formula	space group	system	theory	surface energy [J/m2]
PbSi2Ge3(010) surface	Imm2, orthorhombic	12.2 Å film	PBEsol	1.05